| Compound | System | Functional | Remark | Result |
|---|---|---|---|---|
| amorphous Ga-Zn mixed oxide with a molar Ga-to-Zn ratio of 1:1 | Ga atom (bonded to 4 O; 3.62 Å from the defect) at an O vacancy (charge +2; the missing O was bonded to 2 Ga and 1 Zn; nearest metals Ga at 1.7 Å, Ga at 2.0 Å, Zn at 2.3 Å, Ga at 2.6 Å and Ga at 2.7 Å) | HSE06 on r²SCAN geometries | such values missed their lab check; a learned potential made the glass | ⁷¹Ga quadrupole coupling constant (C_Q) -15.1 MHz |
| amorphous In-Ga oxide (In:Ga = 1:2) | Ga atom (with a share of the trapped electrons; neighbours O at 1.86, 1.93 and 2.01 Å; nearest metal Ga at 2.59 Å; 2.78 Å from the defect) at interstitial H (charge -1; as a hydroxyl; nearest metals Ga at 2.5 Å, In at 2.7 Å, Ga at 2.8 Å, Ga at 3.0 Å and In at 3.1 Å) | r2SCAN meta-GGA | such values missed their lab check; a learned potential made the glass; metals trap two of the electrons, and in HSE06 such forms are almost never as stable as charge +1; the sign means little, as η is near 1 | ⁷¹Ga quadrupole coupling constant (C_Q) 24.6 MHz; asymmetry parameter η of the electric field gradient tensor 0.90 |
| amorphous In-Ga mixed oxide with a molar In-to-Ga ratio of 1:5 | Ga atom (bonded to 4 O; to 5 O without the defect; 2.16 Å from the defect) at an O vacancy holding one H (charge +1; as H on metal; the missing O was bonded to 3 Ga; nearest metals Ga at 1.8 Å, Ga at 1.9 Å, Ga at 2.2 Å, Ga at 3.6 Å and Ga at 3.8 Å) | HSE06 on r²SCAN geometries | such values missed their lab check; a learned potential made the glass | ⁷¹Ga quadrupole coupling constant (C_Q) 12.5 MHz |
| amorphous Ga-Zn oxide (Ga:Zn = 2:1) | Ga atom (with a share of the trapped electrons; neighbours O at 1.90, 1.90 and 1.92 Å; nearest metal Ga at 2.46 Å; 3.9 Å from the defect) at an O vacancy holding one H (charge -1; as H on metal; the missing O was bonded to 2 Ga and 1 Zn; nearest metals Ga at 1.6 Å, Zn at 1.8 Å, Ga at 3.1 Å, Zn at 3.4 Å and Ga at 3.5 Å) | HSE06 on r²SCAN geometries | such values missed their lab check; a learned potential made the glass; metals trap two of the electrons | ⁷¹Ga quadrupole coupling constant (C_Q) 19.2 MHz; asymmetry parameter η of the electric field gradient tensor 0.80 |
| amorphous Ga2O3 | Ga atom (neighbours O at 1.88, 1.94, 1.96 and 2.11 Å; H at 1.59 Å; nearest metal Ga at 2.88 Å; 1.59 Å from the defect) at an O vacancy holding one H (charge -1; as H on metal; the missing O was bonded to 3 Ga; nearest metals Ga at 1.5 Å, Ga at 1.7 Å, Ga at 2.0 Å, Ga at 3.1 Å and Ga at 3.3 Å) | r2SCAN meta-GGA | such values missed their lab check; a learned potential made the glass; metals trap two of the electrons | ⁷¹Ga quadrupole coupling constant (C_Q) -21.3 MHz; asymmetry parameter η of the electric field gradient tensor 0.29 |
| amorphous Ga-Zn oxide (Ga:Zn = 5:1) | Ga atom (bonded to 4 O; 3.26 Å from the defect) at an O vacancy holding two H (charge 0; as two H on metals; the missing O was bonded to 3 Ga; nearest metals Ga at 1.7 Å, Ga at 1.9 Å, Ga at 2.0 Å, Ga at 3.2 Å and Zn at 3.2 Å) | LAK on r²SCAN geometries | such values missed their lab check; a learned potential made the glass; includes a lasting rearrangement of the glass; the sign means little, as η is near 1 | ⁷¹Ga quadrupole coupling constant (C_Q) -21.4 MHz |
| amorphous In-Ga-Zn oxide (In:Ga:Zn = 1:4:1) | Ga atom (bonded to 4 O; 3.05 Å from the defect) at interstitial H (charge +1; as a hydroxyl; nearest metals Ga at 2.4 Å, Ga at 2.4 Å, Ga at 2.8 Å, Zn at 3.0 Å and Ga at 3.1 Å) | HSE06 on r²SCAN geometries | such values missed their lab check; a learned potential made the glass | ⁷¹Ga quadrupole coupling constant (C_Q) -11.6 MHz |
| amorphous indium gallium zinc oxide with an atomic ratio of In:Ga:Zn = 2:3:1 | Ga atom (bonded to 5 O; 3.91 Å from the defect) at interstitial H (charge -1; as H on metal; nearest metals In at 1.8 Å, Ga at 1.9 Å, In at 2.5 Å, Zn at 2.6 Å and In at 3.2 Å) | HSE06 on r²SCAN geometries | such values missed their lab check; a learned potential made the glass; usually not the lowest form at this charge | ⁷¹Ga quadrupole coupling constant (C_Q) -15.3 MHz |